First-principles data

β-Nb2N (P-31m) by PBEsol+DMFT => calculated Eg 0.00 eV [expt.: Nb2N (phase not stated): band gap = 0 eV (a metal, no gap)]
hexagonal Pd₂Ge (#189), shear strain of +3.6% between the [0001] and [112̄0] directions by DFT (r2SCAN) (remark: without LO-TO splitting) => highest Γ-point phonon frequency 244 cm-1
CaZr₂Pd₂ (#139) by r²SCAN+SOC => N(E) within ~0.2 eV of EF 0.503 states/eV per atom
Pb₂ZnSnSe₄ (#10) by optPBE-vdW => N(E) within ~0.2 eV of EF 0.069 states/eV per atom
K₂WO₂F₄ (#12) by DFT-PBEsol => one-third of the trace of the high-frequency dielectric tensor 2.623, n∞ (orientational average) 1.620
K2ZrWO6 (Fm-3m) by DFT (r2SCAN) (remark: doubtful) => orientationally averaged effective hole mass (harmonic average) 1.565 m0
Sr₂Cu₂SSeF₂ (#99) by SevenNet-l3i5 (machine-learned potential) (remark: without LO-TO splitting) => highest Γ-point phonon frequency 293 cm-1
ZrO2 (P42/nmc) by HSE06+BSE => refractive index at 589 nm including excitonic effects 2.340 [expt.: ZrO2 (tetragonal, P42/nmc): refractive index = 2.05 (film, visible region, approximate)]